[LAK] Ir3CuAl6 in P3m1: electronic DOS in a window of about ±0.2 eV centered on the Fermi energy = 0.378 states/eV per atom
[DFT (PBEsol)] CdBiSeS in R3m, no. 160: electronic DOS in a window of about ±0.2 eV centered on the Fermi energy = 0.554 states/eV per atom
[OFR2] ZrPt2Se3Te3 in P3m1, no. 156: electronic DOS in a window of about ±0.2 eV centered on the Fermi energy = 0.241 states/eV per atom
[TM] MoP2 in Cmc21, no. 36, uniaxial strain ε = +1.5% along [100]: electronic DOS in a window of about ±0.2 eV centered on the Fermi energy = 0.182 states/eV per atom